Calculated properties

At the r2SCAN meta-GGA level, Ti₃ReNi₂ (P4/mmm) (under uniaxial strain of -3% in the [100] direction) shows an average DOS within approximately ±0.2 eV of the Fermi level of 0.974 states/eV per atom and a uniaxial normal stress (compression negative) of -6.525 GPa.

According to LDA+SOC, TiAu2Zn (P4/mmm) has an average DOS within approximately ±0.2 eV of the Fermi level of 0.803 states/eV per atom.